DFT results

With HSE06, we obtain for a (110) slab of RhRu$_4$Sc$_5$ (space group P4/mmm) (6.7 Å film) a density of states within about 0.2 eV of the Fermi energy of 0.679 states/eV per atom.
Calculations on a (10$\bar{1}$0) slab of CrV$_5$ (space group P6$_3$/mmc) (12.8 Å film) with r2SCAN+rVV10 yield a density of states within about 0.2 eV of the Fermi energy of 0.908 states/eV per atom.
With optB88-vdW, we obtain for a (001) slab of AlZr$_4$ (space group I4/m) (8.5 Å film) a density of states within about 0.2 eV of the Fermi energy of 1.256 states/eV per atom.
Calculations on BiZr$_2$Sc (space group Cmcm) with N12 yield a density of states within about 0.2 eV of the Fermi energy of 0.966 states/eV per atom.
With HISS, we obtain for a (110) slab of PdTi (space group P4/mmm) (3.9 Å film) a density of states within about 0.2 eV of the Fermi energy of 0.568 states/eV per atom.
Calculations on a (11$\bar{2}$0) slab of PdCoGe$_2$Si$_2$ (space group R3m) (4.0 Å film) with r2SCAN+rVV10 yield a density of states within about 0.2 eV of the Fermi energy of 0.419 states/eV per atom.
Calculations on Mo$_4$V$_5$ (space group I4/mmm) with r2SCAN+D3(BJ)-ATM yield a density of states within about 0.2 eV of the Fermi energy of 0.898 states/eV per atom.
With HSE06, we obtain for a (100) slab of YAsO (space group Imm2) (7.8 Å film) a density of states within about 0.2 eV of the Fermi energy of 0.131 states/eV per atom.
Calculations on a (110) slab of Al$_5$AgTi$_4$ (space group P4/mmm) (6.0 Å film) with PBEsol yield a density of states within about 0.2 eV of the Fermi energy of 1.051 states/eV per atom.
With LDA, we obtain for a (11$\bar{2}$0) slab of Cu$_4$ScP$_2$ (space group R$\bar{3}$m) (9.8 Å film) a density of states within about 0.2 eV of the Fermi energy of 0.302 states/eV per atom.
With r2SCAN, we obtain for the (10-11) surface of Y2Hf2Ir3 (space group R-3m) (7.8 Å film) a density of states within about 0.2 eV of the Fermi energy of 0.741 states/eV per atom.
Calculations on NiNb (space group P4/mmm) with HSE12s yield a density of states within about 0.2 eV of the Fermi energy of 0.750 states/eV per atom and a Fermi velocity averaged over the Fermi surface of 5.452 10⁵ m/s.
With PBEsol, we obtain for a (11$\bar{2}$0)-cut slab of Mo$_2$TaC (about 8 Å thick (on the ordered crystal's own axes), with W for the outermost Mo) a density of states within about 0.2 eV of the Fermi energy of 0.829 states/eV per atom.
With BEEF-vdW, we obtain for the (10-11) surface of Ba2CuZn (space group P63/mmc) (11.2 Å film) a density of states within about 0.2 eV of the Fermi energy of 0.978 states/eV per atom.
Calculations on a (100) slab of Au$_2$LaCa$_2$ (space group P4/mbm) (11.8 Å film) with r2SCAN+SOC (remark: doubtful) yield a density of states within about 0.2 eV of the Fermi energy of 0.712 states/eV per atom.
Calculations on a (11$\bar{2}$0)-cut slab of AlCu$_2$Ca (about 10 Å thick, with Sn for the outermost Al) with PBEsol yield a density of states within about 0.2 eV of the Fermi energy of 0.464 states/eV per atom.
With HLE17, we obtain for a (001)-cut slab of Al$_2$IrSc (about 14 Å thick (on the ordered crystal's own axes), with Ga for the outermost Al) a density of states within about 0.2 eV of the Fermi energy of 0.597 states/eV per atom.
With r2SCAN+SOC, we obtain for a (100) slab of Ru$_2$TaGe (space group I4/mmm) (10.3 Å film) a density of states within about 0.2 eV of the Fermi energy of 0.686 states/eV per atom.
With r2SCAN+SOC, we obtain for a (11$\bar{2}$0) slab of Al$_2$GdSi$_2$ (space group P$\bar{3}$m1) (4.2 Å film) a density of states within about 0.2 eV of the Fermi energy of 0.392 states/eV per atom, a maximum local spin moment of 6.819 Bohr magnetons and a magnitude of the largest atomic orbital magnetic moment of 0.006 Bohr magnetons.
Calculations on the (11-20) surface of VGe2 (space group P6222) (8.7 Å film) with r2SCAN (remark: doubtful) yield a density of states within about 0.2 eV of the Fermi energy of 0.408 states/eV per atom.
With r2SCAN, we obtain for layered perovskite RuSr$_2$O$_4$ (space group I4/mmm) a density of states within about 0.2 eV of the Fermi energy of 0.498 states/eV per atom.
Calculations on a (100) slab of AlGaZn$_2$Ca (space group Imm2) (10.2 Å film) with r2SCAN+rVV10 (remark: doubtful) yield a density of states within about 0.2 eV of the Fermi energy of 0.366 states/eV per atom.
With PBEsol, we obtain for a (001)-cut slab of InRuO$_4$ (about 8 Å thick (on the ordered crystal's own axes), with Se for the outermost O) a density of states within about 0.2 eV of the Fermi energy of 0.452 states/eV per atom.
With r2SCAN, we obtain for a (10$\bar{1}$0) slab of Zn$_6$HfSc$_2$ (space group P6/mmm) (19.3 Å film) a density of states within about 0.2 eV of the Fermi energy of 0.746 states/eV per atom.
With mBEEF, we obtain for a (10$\bar{1}$0) slab of InPt$_2$Ca (space group P6$_3$/mmc) (11.8 Å film) a density of states within about 0.2 eV of the Fermi energy of 0.378 states/eV per atom.
With HSE06, we obtain for a (010) slab of Ni$_3$Pd$_2$GeSi$_3$ (space group Amm2) (5.4 Å film) a density of states within about 0.2 eV of the Fermi energy of 0.439 states/eV per atom.
With PBEsol+SOC, we obtain for a (110) slab of PtCoSi (space group F$\bar{4}$3m) (3.9 Å film) a density of states within about 0.2 eV of the Fermi energy of 1.082 states/eV per atom, a maximum local spin moment of 1.178 Bohr magnetons and a magnitude of the largest atomic orbital magnetic moment of 0.110 Bohr magnetons.
Calculations on a (0001)-cut slab of Pd$_3$Rh$_2$ (about 11 Å thick ({111} on the underlying cubic axes), with Co for the outermost Rh) with r2SCAN yield a density of states within about 0.2 eV of the Fermi energy of 1.056 states/eV per atom, a spin polarisation in the vicinity of the Fermi level of -69.35 % and a maximum local spin moment of 2.218 Bohr magnetons.
With HSE06, we obtain for the (110) surface of ScHfAg (space group Pnma) (8.5 Å film) a density of states within about 0.2 eV of the Fermi energy of 0.566 states/eV per atom.
Calculations on IrRu$_4$ (space group R$\bar{3}$m) with r2SCAN+SOC yield a density of states within about 0.2 eV of the Fermi energy of 0.963 states/eV per atom.
Calculations on a (10-11) film of VB2 (about 8 Å thick, with Ti for the outermost V) with r2SCAN yield a density of states within about 0.2 eV of the Fermi energy of 0.267 states/eV per atom.
Calculations on GaZn$_2$Au$_2$Sc (space group P$\bar{3}$m1) with r2SCAN yield a density of states within about 0.2 eV of the Fermi energy of 0.346 states/eV per atom.